DFT results

We ran DFT (r2SCAN) on a Zn atom (bonded to 3 O; 3.21 Å from the defect) at an O vacancy holding one H (charge +1; as H on metal; the missing O was bonded to 1 In and 2 Ga; nearest metals In at 2.0 Å, Ga at 2.7 Å, Ga at 2.9 Å, Zn at 3.2 Å and Zn at 3.3 Å) in InGaZnO4 (amorphous, low density, 4.75 g/cm³) (remark: not checked against measurements; a learned potential made the glass; includes a lasting rearrangement of the glass; without the cell's charged background, about 0.2 eV higher per unit of positive charge; with the core hole its sign may differ) and found that its Zn 1s binding energy shift in the initial-state approximation, relative to the Zn mean in the pristine film is 1.19 eV and its Zn 1s binding energy shift without final-state effects, relative to the same atom in the absence of the defect is 0.36 eV.